Calculated properties

tetragonal AgO (001) surface, film 9.2 angstroms in thickness; LAK; work function 5.1 eV
monoclinic SnPtS2Se2 in Pm, two-dimensional crystal, 1L; GLLB-SC; theoretical smallest direct gap 1.965 eV